According to DFT-r2SCAN, interstitial C in zinc-blende GaP (space group F-43m) (charge +1, 1 unpaired electron) has a C self-force constant along the softest principal axis of 3.5 eV/Å², an on-site force constant of C along the intermediate principal axis of 22.7 eV/Å² and a largest eigenvalue of the on-site force-constant matrix of C of 30.6 eV/Å².